r²SCAN predicts that O substituting for N (site 4 of 4) in Ta3Mo3N4 (P4mm) (5% O) has an electronic density of states near the Fermi level (within about 0.4 eV) of 0.296 states/eV per atom. PBE predicts that V_Ru^0 (site 1 of 2) in Ru6MoW (P-6m2) (24 atoms per supercell, pure elements as reference) has a ΔE_f of 2.76 eV. r²SCAN gives the (11-20) surface plane of GaIn2Sb3 (P3m1) (4.5 Å thick layer) an EA of 3.73 eV. PBEsol gives the (010) surface of ZrRuSi2 (Pmc21) (7.1 Å film) an electronic density of states near the Fermi level (within about 0.2 eV) of 0.847 states/eV per atom. SCAN predicts that Bi_Sn (next to 4 Sn) in SiSn (P3m1) (site fraction 1/12) (remark: doubtful: it includes the strain energy of another functional's geometry) has a ΔE_sub of 0.63 eV. PBEsol predicts that the (10-10) surface plane of gallium mononitride (GaN) (11.2 Å thick layer) has a calculated bandgap of 1.44 eV. In experiments on bulk GaN (2H, P63mc), the band gap is 3.4 eV. PBE predicts that the (100) surface of HfNi2Si2 (I4/mmm) (7.4 Å film) has an electronic density of states near the Fermi level (within about 0.2 eV) of 0.812 states/eV per atom. LDA gives a (110)-oriented slab of ZnMnS2 (approx. thickness: 7 Å, orientation: {100} (parent cubic basis), substitution: Ba for outermost Mn) a mean distance to the closest neighbouring atom of 2.492 Å, a thickness t measured between outermost atomic centres of 7.888 Å and a substituent–host NN distance in the slab of 2.853 Å. GFN1-xTB (tight binding) predicts that SnTiSi8C10 (R3m) (remark: doubtful: the cell and its end members may not have kept one structure) has a mixing enthalpy with respect to R3m SnSi4C5 and R3m TiSi4C5 of -2.322 meV atom⁻¹. PBE predicts that As substituting for Se in PtSeTe (P3m1) (1 in 9) (remark: doubtful: it includes the strain energy of another functional's geometry) has a ΔE_sub of 0.18 eV. LDA gives a (11-20)-oriented slab of Sn5Ba (thickness ≈ 8 Å, Au substituted for the outermost Sn) (remark: doubtful) an electronic density of states near the Fermi level (within about 0.2 eV) of 0.407 states/eV per atom. vdW-DF-cx gives the (0001) surface of α-quartz SiO2 (P3221) (5.5 Å film) (remark: doubtful: it includes the strain energy of another functional's geometry) an E_surf of 2.47 J/m². As measured, SiO2 (quartz, P3121) has a mean surface energy of 0.78 J/m² (powder).